First-principles data

We ran LDA on a neutral Nb-site vacancy in CHfNNb in No. 160 (supercell of 28 atoms) and found that its density of electronic states g(E) within roughly 0.4 eV on either side of the Fermi level is 0.251 states/eV per atom.
We ran PBEsol on A15 Nb3Sb and found that its density of electronic states g(E) within roughly 0.4 eV on either side of the Fermi level is 0.717 states/eV per atom.
When a neutral Ge-on-Sr antisite defect in BaGe2O6Sr in No. 123 (supercell of 40 atoms) is calculated with PBEsol (remark: doubtful), the density of electronic states g(E) within roughly 0.4 eV on either side of the Fermi level is 0.032 states/eV per atom.
When a Ga-for-Pt substitution in GeNiPtSi in No. 31 (1/8 substitution) is calculated with RPBE, the density of electronic states g(E) within roughly 0.4 eV on either side of the Fermi level is 0.320 states/eV per atom.
When CGe2Si5Sn2 in No. 44 is calculated with r2SCAN, the density of electronic states g(E) within roughly 0.4 eV on either side of the Fermi level is 0.128 states/eV per atom.
When Fe substituting for Ir in IrO2 in P42/mnm (1 in 8) is calculated with r2SCAN, the density of electronic states g(E) within roughly 0.4 eV on either side of the Fermi level is 0.446 states/eV per atom and the electron spin polarization in an energy window around EF is 5.26 %.
We ran LAK on TaW in No. 65 and found that its density of electronic states g(E) within roughly 0.4 eV on either side of the Fermi level is 0.710 states/eV per atom.
When Mo4S2Se3Te3 in Pm is calculated with r2SCAN, the density of electronic states g(E) within roughly 0.4 eV on either side of the Fermi level is 0.317 states/eV per atom.